Q: What does r²SCAN give for La2NiP2 (P63/mmc)?
A: The L* (CIELAB colour) is 70, the redness (a*) is 3, the CIE b* is 10 and the CIE 1976 a,b chroma is 11.

Task: estimate the r²SCAN result for PdSr (Cmcm).
Answer: L* (CIELAB colour) 72, redness (a*) 1, CIE b* 1 and CIE 1976 a,b chroma 2

Q: What does r²SCAN give for Si₂Zr₃ (P4/mbm)?
A: The L* (CIELAB colour) is 75, the redness (a*) is 0.00, the CIE b* is 5 and the CIE 1976 a,b chroma is 5.

Q: What does r²SCAN give for Ga (P1̄)?
A: The L* (CIELAB colour) is 94, the redness (a*) is -1, the CIE b* is -1 and the CIE 1976 a,b chroma is 2.

Task: estimate the r²SCAN result for AlPt₃ (Pm3̄m).
Answer: L* (CIELAB colour) 83, redness (a*) 1, CIE b* -4 and CIE 1976 a,b chroma 4

Q: What does r²SCAN give for Al₃Ni₂PdY₃ (P6̄2m)?
A: The L* (CIELAB colour) is 77, the redness (a*) is 0.00, the CIE b* is -3 and the CIE 1976 a,b chroma is 3.

Q: What does r²SCAN give for ScPt2Zn2 (P21/m)?
A: The L* (CIELAB colour) is 77, the redness (a*) is 1, the CIE b* is 5 and the CIE 1976 a,b chroma is 6.

Q: What does r²SCAN give for Y3Mg3AgGa2 (P-62m)?
A: The L* (CIELAB colour) is 82, the redness (a*) is -7, the CIE b* is 4 and the CIE 1976 a,b chroma is 8.

Task: estimate the r²SCAN result for Hf3S (Cmcm).
Answer: L* (CIELAB colour) 79, redness (a*) -2, CIE b* 4 and CIE 1976 a,b chroma 5

Task: estimate the r²SCAN result for As₆Co₇Mg₄ (Im3̄m).
Answer: L* (CIELAB colour) 77, redness (a*) 1, CIE b* 2 and CIE 1976 a,b chroma 2

Q: What does r²SCAN give for CaAg4P2 (R-3m)?
A: The L* (CIELAB colour) is 75, the redness (a*) is -2, the CIE b* is 5 and the CIE 1976 a,b chroma is 5.

Task: estimate the r²SCAN result for Al₃NZr₃ (Fd3̄m).
Answer: L* (CIELAB colour) 73, redness (a*) 0.00, CIE b* 0.00 and CIE 1976 a,b chroma 1